Simulation summary

Zn2TiO4 (space group P4322), neutral Ti vacancy, 28-atom cell; r2SCAN; average displacement of first-nearest-neighbor atoms away from the defect site 0.264 Å; maximum atomic displacement in the host lattice 0.407 Å
CoNiSi4 (space group #166), neutral missing Ni atom, supercell size: 24 atoms; r2SCAN; average displacement of first-nearest-neighbor atoms away from the defect site -0.054 Å; maximum atomic displacement in the host lattice 0.073 Å
wurtzite MgS, As-for-S substitution, with 2.78% arsenic; r2SCAN; lattice parameter a 4.040 Å; unit-cell parameter c 6.429 Å; mean dopant-site bond length (CN = 4) 2.595 Å; ΔV_atom/V_atom 0.620 %
antifluorite K2O(110) slab (space group #225), 6.7 Å thick layer; r2SCAN+D3(BJ)-ATM; surface energy 0.51 J/m²